- Al1 Ca3 N3 (space group Cmce): DFT (r2SCAN) atomic volume 14.2 A^3/atom
- Bi6SnSe10 (space group R-3m): r2SCAN+rVV10 slope of E$_{g}$ versus pressure -121 meV/GPa, theoretical band-gap deformation potential dE_g/d ln V 3.92 eV, theoretical volume deformation potential of the minimum direct band gap 3.92 eV, bulk modulus B 32.3 GPa